crystal & symmetry & case & theory & remark & result \\
\hline
a 3-atom Fe cluster on bare GaN(10-10) & - & lowest form found, unreacted with the surface & r2SCAN+rVV10 & this method missed its lab check; the intact adatom is only metastable & E$_{b}$/n relative to isolated adatoms (positive = attractive) 0.44 eV; adatom detachment energy (one atom, final state an isolated adatom) 0.72 eV \\
ordered Hf$_{0.5}$Zr$_{0.5}$O$_{2}$ & Pc, #7 & Si-vacancy pair (Si$_{\mathrm{Hf}}$–V$_{\mathrm{O}}$), on the O site with 2 Hf + 1 Zr neighbours at a mean 2.11 Å, net spin 1 μB at charge -1 and 0 μB at charge -2 & DD-r2SCAN & it has rearranged away from the named sites & (-1/-2) charge transition level above the VBM 5.29 eV; (-1/-2) charge transition level below the CBM 1.04 eV \\